{"formula": "TaPd3", "sg": "P63/mmc", "case": "(10-11) surface, 13.2 Å film", "xc": "DFT (r2SCAN)", "density of states within about 0.2 eV of the Fermi energy [states/eV per atom]": 0.468}